{"compound": "gas-phase ion-pair formation e⁻ + C2HF3 → CF2=CH⁺ + F⁻ + e⁻", "system": "parent molecule: trifluoroethylene", "method": "r2SCAN-D4//ωB97X-D3(BJ)", "remark": "not checked against measurements; a ground state's spin is unsure", "Eth (thermochemical, 0 K) [eV]": 11.74}